DFT results

LaF3(0001) facet, reaction La(CF3COO)* + 2 F* → La vacancy + LaF2(CF3COO)(g) at a top La atom (originally bonded to 9 F), 1.33 nm² cell; ωB97M-V//r2SCAN+rVV10 (remark: not checked against measurements); desorption energy of the etch product 6.51 eV
wurtzite GaN in P63mc, Li on Ga's site next to Sn on Ga's site, charge 0, spin 1/2, about C1 symmetry, nucleus: N with 3 Ga at 1.94 to 1.95 Å and 1 Li at 2.34 Å, with the most spin; PBEsol on HSE06 geometries; isotropic ¹⁴N hyperfine coupling a 15.4 MHz; axial ¹⁴N hyperfine coupling b (A∥ = a + 2b) 23.8 MHz; quadrupole coupling eQVzz/h of ¹⁴N 1.95 MHz; net spin on the atom (in its Voronoi cell) 0.519 electrons
initially bare MgO(100), with O replaced by 2 F at 0.7 per nm², recoil ejection of MgF2 from the surface, kick along the outward normal to the group MgF2 as a whole with ligands that it shared with its neighbours, which has 4 Mg-O and 5 F-Mg bonds to the surface and whose Mg lies 1.41 Å below the highest atom, 1.41 nm² cell at 0 K, one trajectory after a recoil of 11.7 eV; r2SCAN molecular dynamics; rise of the MgF2 (at 8.86 fs) 0.520 Å; rise of the MgF2 (at 18.44 fs) 1.04 Å; rise of the MgF2 (at 28.82 fs) 1.54 Å; rise of the MgF2 (at 41.1 fs) 2.02 Å; rise of the MgF2 (at 57.71 fs) 2.53 Å; rise of the MgF2 (at 78.86 fs) 3.00 Å
AlSb (F-43m) with Be on 6.25% of the Al sites (1.1×10²¹ cm⁻³), periodic array of neutral dopants, at the undoped r2SCAN+rVV10 lattice; DFT-r2SCAN (remark: the same calculation in HSE06 missed its lab check); change from spin-orbit coupling in the optical effective mass (undoped host with as many holes in rigid bands) 28 %